Calculated properties

According to PET-OMat-S (machine-learned potential), tetragonal CrNbC₂ in No. 123 has a softest optical mode frequency at q = 0 (negative if unstable) of -39.72 cm⁻¹.